crystal; space group; system; method; remark; ²⁷Al nuclear quadrupole coupling constant (NQCC) [MHz]
wurtzite AlN; P63mc; B_Al-Y_Al complex, charge -1, spin 1/2, about Cs symmetry, nucleus: Al with 4 N at 1.88 to 1.92 Å and 1 B at 2.39 Å, 2.39 Å from the atom with the most spin, mean of 2 alike; r2SCAN on HSE06 geometries; the sign means little, as η is near 1; 1.89